Calculated properties

| compound | space group | case | method | remark | result |
|---|---|---|---|---|---|
| hexagonal Co | #194 | cleavage through a sheet of Li on Co sites in the (0001) plane, Li coverage 4.78 atoms nm⁻² or 1 per 4 primitive 1×1 cells, no net cell charge, cleavage through a 1.98 Å interlayer gap | PBEsol | - | decohesion energy without relaxation at a separation of 2.2 Å beyond the equilibrium interplanar spacing 4.362 J m-2; ideal work of separation (rigid, fully separated) 4.749 J m-2 |
| TiC | Fm-3m | cleavage on the (110) plane, cut between atomic planes 1.53 Å apart, with Ti and C outermost on both sides | r²SCAN | - | decohesion energy without relaxation at a separation of 1.4 Å beyond the equilibrium interplanar spacing 5.928 J m-2; decohesion energy without relaxation at a separation of 1.9 Å beyond the equilibrium interplanar spacing 7.129 J m-2; decohesion energy without relaxation at a separation of 2.6 Å beyond the equilibrium interplanar spacing 7.947 J m-2; decohesion energy without relaxation at a separation of 3.6 Å beyond the equilibrium interplanar spacing 8.345 J m-2; ideal work of separation (rigid, fully separated) 8.484 J m-2 |
| Rh | Fm-3m | cleavage on the (100) plane, cut between atomic planes 1.90 Å apart | r²SCAN | - | decohesion energy without relaxation at a separation of 0.15 Å beyond the equilibrium interplanar spacing 0.169 J m-2; decohesion energy without relaxation at a separation of 0.3 Å beyond the equilibrium interplanar spacing 0.570 J m-2; decohesion energy without relaxation at a separation of 0.45 Å beyond the equilibrium interplanar spacing 1.084 J m-2; decohesion energy without relaxation at a separation of 0.54 Å beyond the equilibrium interplanar spacing 1.412 J m-2; decohesion energy without relaxation at a separation of 0.6 Å beyond the equilibrium interplanar spacing 1.631 J m-2; decohesion energy without relaxation at a separation of 0.8 Å beyond the equilibrium interplanar spacing 2.331 J m-2 |
| hexagonal Ru | #194 | cleavage through a sheet of Li on Ru sites in the (0001) plane, Li coverage 3.95 atoms nm⁻² or 1 per 4 primitive 1×1 cells, no net cell charge, cleavage through a 2.13 Å interlayer gap | r²SCAN | - | decohesion energy without relaxation at a separation of 2.2 Å beyond the equilibrium interplanar spacing 4.688 J m-2; ideal work of separation (rigid, fully separated) 5.180 J m-2 |
| NbC | Fm-3m | cleavage on the (211) plane, a cut that shares one atomic plane's atoms between the two sides, with C outermost on one side and Nb on the other | r²SCAN | r2SCAN probably overstates the clean faces' magnetism; this cut was chosen for its relaxed work, and a flat one may break fewer bonds | decohesion energy without relaxation at a separation of 1.4 Å beyond the equilibrium interplanar spacing 5.817 J m-2; decohesion energy without relaxation at a separation of 1.9 Å beyond the equilibrium interplanar spacing 6.988 J m-2; decohesion energy without relaxation at a separation of 2.6 Å beyond the equilibrium interplanar spacing 7.787 J m-2; decohesion energy without relaxation at a separation of 3.6 Å beyond the equilibrium interplanar spacing 8.177 J m-2; ideal work of separation (rigid, fully separated) 8.344 J m-2 |
| Al | Fm-3m | cleavage through a sheet of Cu on Al sites in the (111) plane, 3.63 Cu per nm² or 1 per 4 primitive cells of the plane, neutral cell, cut between atomic planes 2.30 Å apart | r²SCAN | - | decohesion energy without relaxation at a separation of 0.25 Å beyond the equilibrium interplanar spacing 0.166 J m-2; decohesion energy without relaxation at a separation of 0.45 Å beyond the equilibrium interplanar spacing 0.434 J m-2; decohesion energy without relaxation at a separation of 0.5 Å beyond the equilibrium interplanar spacing 0.506 J m-2; decohesion energy without relaxation at a separation of 0.65 Å beyond the equilibrium interplanar spacing 0.721 J m-2; decohesion energy without relaxation at a separation of 0.9 Å beyond the equilibrium interplanar spacing 1.036 J m-2; decohesion energy without relaxation at a separation of 1.4 Å beyond the equilibrium interplanar spacing 1.463 J m-2 |
| cubic AlNi | #221 | cleavage on the (211) plane, interlayer spacing 1.17 Å at the cut, mixed Ni/Al termination on both faces | r²SCAN | - | decohesion energy without relaxation at a separation of 0.15 Å beyond the equilibrium interplanar spacing 0.125 J m-2; decohesion energy without relaxation at a separation of 0.3 Å beyond the equilibrium interplanar spacing 0.424 J m-2; decohesion energy without relaxation at a separation of 0.45 Å beyond the equilibrium interplanar spacing 0.816 J m-2; decohesion energy without relaxation at a separation of 0.6 Å beyond the equilibrium interplanar spacing 1.242 J m-2; decohesion energy without relaxation at a separation of 0.8 Å beyond the equilibrium interplanar spacing 1.810 J m-2; decohesion energy without relaxation at a separation of 1.05 Å beyond the equilibrium interplanar spacing 2.453 J m-2 |
| cubic Cu | #225 | cleavage through a sheet of Nb on Cu sites in the (111) plane, Nb coverage 4.52 atoms nm⁻² or 1 per 4 primitive 1×1 cells, no net cell charge, cleavage through a 2.06 Å interlayer gap | r²SCAN | - | decohesion energy without relaxation at a separation of 2.2 Å beyond the equilibrium interplanar spacing 2.855 J m-2; ideal work of separation (rigid, fully separated) 3.121 J m-2 |
| hexagonal C | #194 | cleavage on the (0001) plane, graphite-like structure, interplanar spacing of 3.33 Å at the cut | r2SCAN+rVV10 | - | decohesion energy without relaxation at a separation of 0.15 Å beyond the equilibrium interplanar spacing 0.011 J m-2; decohesion energy without relaxation at a separation of 0.3 Å beyond the equilibrium interplanar spacing 0.038 J m-2; decohesion energy without relaxation at a separation of 0.45 Å beyond the equilibrium interplanar spacing 0.073 J m-2; decohesion energy without relaxation at a separation of 0.52 Å beyond the equilibrium interplanar spacing 0.090 J m-2; decohesion energy without relaxation at a separation of 0.6 Å beyond the equilibrium interplanar spacing 0.109 J m-2; decohesion energy without relaxation at a separation of 0.8 Å beyond the equilibrium interplanar spacing 0.155 J m-2 |
| Si | Fd-3m | cleavage through a sheet of Sn on Si sites in the (111) plane, 1.95 Sn per nm² or 1 per 4 primitive cells of the plane, neutral cell, cut between atomic planes 2.36 Å apart | r²SCAN | - | decohesion energy without relaxation at a separation of 0.25 Å beyond the equilibrium interplanar spacing 0.239 J m-2; decohesion energy without relaxation at a separation of 0.45 Å beyond the equilibrium interplanar spacing 0.616 J m-2; decohesion energy without relaxation at a separation of 0.61 Å beyond the equilibrium interplanar spacing 0.953 J m-2; decohesion energy without relaxation at a separation of 0.65 Å beyond the equilibrium interplanar spacing 1.038 J m-2; decohesion energy without relaxation at a separation of 0.9 Å beyond the equilibrium interplanar spacing 1.553 J m-2; decohesion energy without relaxation at a separation of 1.4 Å beyond the equilibrium interplanar spacing 2.408 J m-2 |
| Al2O3 | R-3c | cleavage on the (11-20) plane, corundum-type structure, cut between atomic planes 0.54 Å apart, with O outermost on both sides | r²SCAN | - | decohesion energy without relaxation at a separation of 0.15 Å beyond the equilibrium interplanar spacing 0.268 J m-2; decohesion energy without relaxation at a separation of 0.3 Å beyond the equilibrium interplanar spacing 0.870 J m-2; decohesion energy without relaxation at a separation of 0.45 Å beyond the equilibrium interplanar spacing 1.597 J m-2; decohesion energy without relaxation at a separation of 0.6 Å beyond the equilibrium interplanar spacing 2.330 J m-2; decohesion energy without relaxation at a separation of 0.8 Å beyond the equilibrium interplanar spacing 3.213 J m-2; decohesion energy without relaxation at a separation of 1.05 Å beyond the equilibrium interplanar spacing 4.095 J m-2 |
| SiC | P63mc | cleavage through a sheet of interstitial H in the (0001) plane, 4H polytype, 12.2 H per nm² or 1 per primitive cell of the plane, neutral cell, cut between atomic planes 1.89 Å apart, with Si outermost on one side and C on the other | r²SCAN | may depend on the slab's thickness; the guests by themselves already part the crystal | ideal work of separation (rigid, fully separated) 0.161 J m-2 |
| hexagonal AlN | #186 | cleavage through a sheet of As on N sites in the (10-10) plane, wurtzite phase, As areal density 1.62 nm⁻², i.e. 1 per 4 in-plane primitive cells, no net charge, cleavage between atomic layers separated by 1.79 Å, mixed Al/N termination on each side | r²SCAN | - | ideal work of separation (rigid, fully separated) 5.419 J m-2 |
| In | I4/mmm | cleavage on the (101) plane, body-centred tetragonal structure, cut between atomic planes 2.72 Å apart | r²SCAN | in r2SCAN the structure is unstable, or nearly so, even before it's strained | decohesion energy without relaxation at a separation of 0.15 Å beyond the equilibrium interplanar spacing 0.018 J m-2; decohesion energy without relaxation at a separation of 0.3 Å beyond the equilibrium interplanar spacing 0.063 J m-2; decohesion energy without relaxation at a separation of 0.45 Å beyond the equilibrium interplanar spacing 0.123 J m-2; decohesion energy without relaxation at a separation of 0.56 Å beyond the equilibrium interplanar spacing 0.170 J m-2; decohesion energy without relaxation at a separation of 0.6 Å beyond the equilibrium interplanar spacing 0.187 J m-2; decohesion energy without relaxation at a separation of 0.8 Å beyond the equilibrium interplanar spacing 0.269 J m-2 |
| tetragonal Si2W | #139 | cleavage on the (100) plane, C11b crystal, both fracture surfaces (W+Si)-terminated, layer spacing 1.61 Å at the cleavage plane | r²SCAN | - | decohesion energy without relaxation at a separation of 1.4 Å beyond the equilibrium interplanar spacing 4.606 J m-2; decohesion energy without relaxation at a separation of 1.9 Å beyond the equilibrium interplanar spacing 5.349 J m-2; decohesion energy without relaxation at a separation of 2.6 Å beyond the equilibrium interplanar spacing 5.816 J m-2; decohesion energy without relaxation at a separation of 3.6 Å beyond the equilibrium interplanar spacing 6.023 J m-2; ideal work of separation (rigid, fully separated) 6.096 J m-2 |
| cubic Fe | #229 | cleavage on the (100) plane, interlayer spacing 1.39 Å at the cleavage plane | PBEsol | - | decohesion energy without relaxation at a separation of 0.15 Å beyond the equilibrium interplanar spacing 0.162 J m-2; decohesion energy without relaxation at a separation of 0.3 Å beyond the equilibrium interplanar spacing 0.565 J m-2; decohesion energy without relaxation at a separation of 0.45 Å beyond the equilibrium interplanar spacing 1.106 J m-2; decohesion energy without relaxation at a separation of 0.6 Å beyond the equilibrium interplanar spacing 1.713 J m-2; decohesion energy without relaxation at a separation of 0.8 Å beyond the equilibrium interplanar spacing 2.526 J m-2; decohesion energy without relaxation at a separation of 1.05 Å beyond the equilibrium interplanar spacing 3.423 J m-2 |